According to rev-vdW-DF2, Ru(cyclo[CCHCHCHCH])Cp adsorbed on Ru(10-15) has a shortest Ru-Ru bond length at the adsorbate/surface interface of 2.52 angstrom, a shortest adsorbate-to-substrate C–Ru bond distance of 2.14 angstrom, a length of the longest C-C bond within the adsorbed species of 1.49 angstrom and a length of the longest Ru-C bond within the adsorbed species of 2.49 angstrom.